Calculated properties

a-ZrF4, reaction Zr* + 4 F* + 2 Ga(NMe2)3(g) → Zr vacancy + ZrF2(NMe2)2(g) + 2 GaF(NMe2)2(g) at a top Zr atom (originally bonded to 6 F), 1.39 nm² cell by RPBE//r2SCAN+rVV10 (remark: r2SCAN+rVV10 missed its lab check on which materials etch; one site of one small amorphous model) -> energy change of the overall reaction per etched atom 2.00 eV